Simulation summary

Task: estimate the EAM (force field) result for AgCu (P21/m).
Answer: incompressibility 128 GPa

Task: estimate the GAM result for Sc2GeSe4 (Fd-3m).
Answer: incompressibility 45 GPa

Q: What does SevenNet-0 (machine-learned potential) give for V6WRu (P4/mmm)?
A: The incompressibility is 229 GPa.

Task: estimate the MACE-MPA-0 (machine-learned potential) result for orthorhombic Y4BiSb3 (Cmmm).
Answer: incompressibility 56 GPa

Q: What does PET-OMat-S (machine-learned potential) give for orthorhombic Fe5PtNi6 (Cmmm)?
A: The incompressibility is 163 GPa.

Task: estimate the MACE-MPA-0 (machine-learned potential) result for orthorhombic Lu2ZnNi2 (Immm).
Answer: incompressibility 92 GPa

Task: estimate the SevenNet-l3i5 (machine-learned potential) result for tetragonal BaSrCa2As2O (I4mm).
Answer: incompressibility 46 GPa

Task: estimate the PBEsol result for VCu3 (P63/mmc) (on the lattice of VPd3).
Answer: incompressibility 63 GPa